When the (001) monoclinic zirconium oxide surface [P2₁/c] (7.8-Å-thick slab) is calculated with DFT (LDA) (remark: doubtful: it includes the strain energy of another functional's geometry), the surface energy σ is 1.77 J m⁻². As measured, ZrO2 (monoclinic, P21/c) has a mean surface energy of 1.9 J/m² (surface enthalpy, derived from experimental data). We ran DFT-PBEsol on the (111) L12 Fe₃Ga surface (4.2-Å-thick slab) and found that its surface energy σ is 2.14 J m⁻². When the (001) indium metal surface [Im-3m] (13.3-Å-thick slab) is calculated with DFT-PBE, the surface energy σ is 0.40 J m⁻². Experimentally, In (I4/mmm) has a mean surface energy of 0.63 J/m² (generally measured just below the melting point). When the (010) surface of AgInS2 [Pna21] (16.3 Å film) is calculated with SCAN (remark: doubtful: it includes the strain energy of another functional's geometry), the surface energy σ is 0.42 J m⁻². When the (10-10) surface of wurtzite MgTe [P63mc] (8.0 Å film) is calculated with DFT-PBE, the surface energy σ is 0.28 J m⁻². When the (110) Li₂PtGa surface [F-43m] (6.3-Å-thick slab) is calculated with DFT-PBEsol, the surface energy σ is 1.09 J m⁻². When the (001) ScAlN₂ surface [I4₁/amd] (8.4-Å-thick slab) is calculated with LAK (remark: doubtful: it includes the strain energy of another functional's geometry), the surface energy σ is 1.42 J m⁻². We ran DFT (LDA) on the (001) fcc metallic silver surface (6.2-Å-thick slab) (remark: doubtful: it includes the strain energy of another functional's geometry) and found that its surface energy σ is 1.29 J m⁻². Measurements on Ag (Fm-3m) find a mean surface energy of 1.14 J/m² (crystal-vapour).